Computed values

compound, space group, functional, remark, calculated electronic band gap [eV]
2H-CuAlO₂, "P6₃/mmc, no. 194", HSE06, -, 3.5
LiC5H3O4N2·H2O, P1, r²SCAN, -, 3.3
Ba2NdRuO6, C2/m, HSE06, 4f levels left out, 2.3
Mo2Cr21C6, Fm-3m, r²SCAN, -, 0.0